First-principles data

Within r²SCAN, TiTaCu (P4/nmm, #129) is found to have an elastic tensor component C11 of 203 GPa, an elastic tensor component C12 of 135 GPa, an elastic tensor component C13 of 130 GPa, an elastic tensor component C33 of 230 GPa, an elastic tensor component C44 of 77.3 GPa and an elastic tensor component C66 of 85.1 GPa. tetragonal Heusler Rh2CoSb was studied in r²SCAN, where its ε2^inter(3 eV) equals 18 and its ε2^inter(5 eV) equals 7.4. Sc6SbAs5 (C2/m, #12) was studied in r²SCAN, where its bulk elastic modulus equals 87 GPa. Within r²SCAN, BaAu3Sn (I4mm, #107) is found to have an occupation n_5p per Sn atom of 3.3 and a tin 5p band centre (filled states only, Fermi level at zero) of -3.00 eV. AgMnSe2 (P-3m1, #164) was studied in r²SCAN, where its E_form equals -0.51 eV/atom. LiBa2OsN4 (P21/m, #11) was studied in r²SCAN, where its free-carrier plasma frequency equals 0.98 eV, its Fermi velocity vF (rms) equals 1.51 ×10⁵ m/s, its resistivity–mean free path product (ρλ) equals 86.4 ×10⁻¹⁶ Ω m², its ωp,min equals 0.45 eV, its largest principal value of ωp equals 1.29 eV and its electrical resistivity times electron mean free path (ρ·λ) for transport along the best axis equals 48.6 ×10⁻¹⁶ Ω m². La3Au7Ga4 (C2/m, #12) was studied in r²SCAN, where its average net Bader charge per La atom equals 1.63 e, its average net Bader charge per Au atom equals -0.84 e and its average net Bader charge per Ga atom equals 0.25 e. CeRu2P2 (I4/mmm, #139) was studied in r²SCAN, where its electric field gradient Vzz at Ru equals 0.06 ×10²¹ V/m², its asymmetry parameter η of the Ru EFG tensor equals 0.00, its absolute value of eQV_zz/h at the ruthenium nucleus equals 0.617 MHz, its highest pure quadrupole resonance frequency of ruthenium equals 0.185 MHz, its electric field gradient Vzz at P equals 4.94 ×10²¹ V/m² and its asymmetry parameter η of the P EFG tensor equals 0.00. KLiThSe3 (Cmcm, #63) was studied in r2SCAN+rVV10, where its distance to the convex hull equals 2 meV/atom, its cohesive energy per atom equals 4.62 eV/atom, its calculated density equals 5.08 g/cc and its formation energy with SOC equals -1.788 eV/atom. Within r2SCAN+rVV10, NiSe (R-3m, #166) is found to have an elastic tensor component C11 of 97.6 GPa, an elastic tensor component C12 of 42.5 GPa, an elastic tensor component C13 of 20.6 GPa, an elastic tensor component C33 of 67.2 GPa, an elastic tensor component C44 of 14.6 GPa and an elastic tensor component C14 of -2.0 GPa. Within r2SCAN+rVV10, Sr2BiGeS5 (Cmc21, #36) is found to have an electronic density of states N(EF) with SO coupling of 0.12 per eV per atom. Within r²SCAN, LiSrPu2N4 (Cmcm, #63) is found to have an electric field gradient Vzz at Li of 0.04 ×10²¹ V/m², an asymmetry parameter η of the Li EFG tensor of 0.86, an absolute value of eQV_zz/h at the lithium nucleus of 0.041 MHz, a highest pure quadrupole resonance frequency of lithium of 0.023 MHz, an electric field gradient Vzz at Sr of -2.52 ×10²¹ V/m² and an asymmetry parameter η of the Sr EFG tensor of 0.23. Sr2Au7Zn (P-4m2, #115) was studied in r²SCAN, where its electric field gradient Vzz at Sr equals 4.39 ×10²¹ V/m², its asymmetry parameter η of the Sr EFG tensor equals 0.09, its absolute value of eQV_zz/h at the strontium nucleus equals 32.4 MHz, its highest pure quadrupole resonance frequency of strontium equals 5.40 MHz, its electric field gradient Vzz at Zn equals 0.95 ×10²¹ V/m² and its asymmetry parameter η of the Zn EFG tensor equals 0.00. Y2Cu2In3 (C2/m, #12) was studied in r²SCAN, where its mean Bader basin volume V_Bader of Y equals 17.3 Å^3, its mean Bader basin volume V_Bader of Cu equals 19.7 Å^3 and its mean Bader basin volume V_Bader of In equals 25.2 Å^3. Within r²SCAN, the 193Ir Mössbauer spectrum of Sc4TaIr5 (P4/mmm) is found to have an average isomer shift relative to Ir metal of 1.17 mm/s. Within r2SCAN+U, CrV2(PO4)3 (C2/c, #15) is found to have a mean Bader basin volume V_Bader of Cr of 8.9 Å^3, a mean Bader basin volume V_Bader of V of 7.8 Å^3, a mean Bader basin volume V_Bader of P of 2.8 Å^3 and a mean Bader basin volume V_Bader of O of 14.7 Å^3. Within r²SCAN, Mg2Ni3Al9 (C2/c, #15) is found to have a volume per atom of 14.9 Å³/atom. Within r²SCAN, Mg7Ga5 (C2/m, #12) is found to have an energy width ΔE of the hyperbolic window of 0.00 eV and an average imaginary part of the interband relative permittivity (800–2500 nm) of 95. Ca2Ti3O8 (C2/m, #12) was studied in r²SCAN, where its electron DOS mass mde equals 3.4 m₀, its 300 K effective density of conduction-band states NC equals 1.6e+20 cm⁻³, its energy of the next conduction band above the lowest one equals 0.09 eV, its effective mass of a hole (m*h) equals 2.4 m₀, its density-of-states mass md* for holes equals 5.5 m₀ and its effective density of states in the valence band at 300 K equals 3.2e+20 cm⁻³. Within r²SCAN, Mg5Ag6Ge (Immm, #71) is found to have an energy width ΔE of the hyperbolic window of 0.00 eV and an average imaginary part of the interband relative permittivity (800–2500 nm) of 43. Sn5SbTe4 (I4/m) was studied in r2SCAN+rVV10, where its modulus of rigidity (G) equals 24.8 GPa, its tensile modulus equals 63.5 GPa, its ν equals 0.28, its calculated density equals 6.60 g/cc, its B equals 48.1 GPa and its elastic anisotropy (universal index) equals 2.2. CuS3O9 (Cc, #9) was studied in r²SCAN, where its distance to the convex hull equals 29 meV/atom, its cohesive energy per atom equals 4.09 eV/atom and its calculated density equals 2.85 g/cc. Within r²SCAN, LuCoIr2B2 (Cmmm) is found to have a volume per atom of 12.2 Å³/atom. Ca2Mn2P2N (C2/m, #12) was studied in r²SCAN, where its free-carrier plasma frequency equals 2.27 eV, its Fermi velocity vF (rms) equals 4.25 ×10⁵ m/s, its resistivity–mean free path product (ρλ) equals 40.8 ×10⁻¹⁶ Ω m², its ωp,min equals 0.36 eV, its largest principal value of ωp equals 3.86 eV and its electrical resistivity times electron mean free path (ρ·λ) for transport along the best axis equals 14.1 ×10⁻¹⁶ Ω m². Within r2SCAN+rVV10, Cs2PtBrCl5 (I4mm, #107) is found to have a bulk elastic modulus of 16 GPa. Within r²SCAN, Na2BeF4 (P21/c) is found to have an electron DOS mass mde of 0.63 m₀, a 300 K effective density of conduction-band states NC of 1.2e+19 cm⁻³, an energy of the next conduction band above the lowest one of 2.11 eV, an effective mass of a hole (m*h) of 45 m₀, a density-of-states mass md* for holes of 27 m₀ and an effective density of states in the valence band at 300 K of 3.5e+21 cm⁻³. Mg2Ag8In (Imm2, #44) was studied in r²SCAN, where its average imaginary part of the interband relative permittivity (800–2500 nm) equals 39. Zr2TiZn5 (I4/mmm) was studied in r²SCAN, where its unscreened Drude plasma energy equals 3.21 eV, its lowest bare plasma energy over all polarisations equals 1.97 eV, its energy of the lowest plasmon mode equals 15.09 eV, its plasmonic quality factor −ε1/ε2 at 633 nm equals 0.06, its solar-weighted absorptance of an optically thick sample equals 44 % and its T_vis of a 10 nm film equals 23 %. TiVGaC (P-3m1, #164) was studied in r²SCAN, where its modulus of rigidity (G) equals 129 GPa, its tensile modulus equals 309 GPa, its ν equals 0.20, its calculated density equals 5.92 g/cc, its B equals 169 GPa and its elastic anisotropy (universal index) equals 0.01. Within r²SCAN, SrCa2 (P-3m1, #164) is found to have a Sr 4d partial density of states at the Fermi level per eV per Sr atom of 0.96 and a Ca 3d partial density of states at the Fermi level per eV per Ca atom of 0.63. Within r²SCAN, SrFeSn3 (I4mm, #107) is found to have an absolute local spin moment on Fe including SOC of 2.41 Bohr magnetons and a total spin magnetic moment with spin-orbit coupling of 1.94 μB per formula unit. ScRh3 (I4/mmm, #139) was studied in r²SCAN, where its unscreened Drude plasma energy equals 4.27 eV, its lowest bare plasma energy over all polarisations equals 3.07 eV, its energy of the lowest plasmon mode equals 9.78 eV, its plasmonic quality factor −ε1/ε2 at 633 nm equals 0.27, its solar-weighted absorptance of an optically thick sample equals 32 % and its T_vis of a 10 nm film equals 16 %.